Computed values

When one P atom on free-standing pristine monolayer 1H-MoS2 is calculated with transition-state theory on r2SCAN+rVV10 (remark: not checked against measurements; the atom probably desorbs more easily than it passes; rough, by a factor of ten or more; no tunnelling), the log10 of the rate of crossing the barrier through the sheet in s⁻¹ (from where it lands, 25 °C) is -41.9, the log10 of the prefactor for crossing the barrier through the sheet in s⁻¹ (from where it lands, 25 °C) is 11.4, the log10 of the rate of crossing the barrier through the sheet in s⁻¹ (from where it lands, 400 °C) is -12.1 and the log10 of the prefactor for crossing the barrier through the sheet in s⁻¹ (from where it lands, 400 °C) is 11.5. We ran transition-state theory on HSE06-D3(BJ) on r2SCAN+rVV10 geometries on one Cl atom on free-standing monolayer h-BN, four-atom hole around one B (that B and its three neighbours removed) (remark: not checked against measurements; bonds of the sheet break open; only between two bound sites, not for getting free; leaving the opening costs more; rough, by a factor of ten or more; no tunnelling) and found that its log10 of the rate of crossing the barrier through the sheet in s⁻¹ (from where it lands, 25 °C) is -2.2 and its log10 of the rate of crossing the barrier through the sheet in s⁻¹ (from where it lands, 400 °C) is 5.7. When single F atom on free-standing 1L h-BN with a 21.8° 5–7 tilt grain boundary and N–N bonds (the relaxed defect's two sides differ, and one is called the upper) is calculated with transition-state theory on r2SCAN+rVV10 (remark: not checked against measurements; bonds of the sheet break open; the atom probably desorbs more easily than it passes; rough, by a factor of ten or more; no tunnelling), the log10 of the rate of crossing the barrier through the sheet in s⁻¹ (from where it lands from above, 25 °C) is -56.0, the log10 of the prefactor for crossing the barrier through the sheet in s⁻¹ (from where it lands from above, 25 °C) is 12.3, the log10 of the rate of crossing the barrier through the sheet in s⁻¹ (from where it lands from above, 400 °C) is -17.8 and the log10 of the prefactor for crossing the barrier through the sheet in s⁻¹ (from where it lands from above, 400 °C) is 12.5. We ran transition-state theory on rev-vdW-DF2 on r2SCAN+rVV10 geometries on one Cl atom on free-standing pristine monolayer 1H-WSe2 (remark: not checked against measurements; bonds of the sheet break open; new bonds form within the sheet; the atom probably desorbs more easily than it passes; rough, by a factor of ten or more; no tunnelling) and found that its log10 of the rate of crossing the barrier through the sheet in s⁻¹ (from where it lands, 25 °C) is -98.2 and its log10 of the rate of crossing the barrier through the sheet in s⁻¹ (from where it lands, 400 °C) is -37.3. When one He atom on free-standing graphene with a divacancy rebuilt as three pentagons and three heptagons is calculated with transition-state theory on r2SCAN+rVV10 (remark: not checked against measurements; rough, by a factor of ten or more; no tunnelling), the log10 of the rate of crossing the barrier through the sheet in s⁻¹ (per opening, from the gas at 1 bar, 25 °C) is -76.1, the log10 of the prefactor for crossing the barrier through the sheet in s⁻¹ (per opening, from the gas at 1 bar, 25 °C) is 4.4, the log10 of the rate of crossing the barrier through the sheet in s⁻¹ (per opening, from the gas at 1 bar, 400 °C) is -30.1 and the log10 of the prefactor for crossing the barrier through the sheet in s⁻¹ (per opening, from the gas at 1 bar, 400 °C) is 5.5.